First-principles data

When Ba3PO2N2H (Pnma) is calculated with r²SCAN, the shear elastic modulus is 38 GPa and the Young modulus is 97 GPa.
When Mg3Ti4N4 (P-3m1) is calculated with r²SCAN, the shear elastic modulus is 98 GPa and the Young modulus is 239 GPa.
When Ba7Sr16CaFe16N32 (P1) is calculated with r²SCAN, the shear elastic modulus is 21 GPa and the Young modulus is 56 GPa.
When CsOs8Si6As2 (P4/mmm) is calculated with r²SCAN, the shear elastic modulus is 69 GPa and the Young modulus is 171 GPa.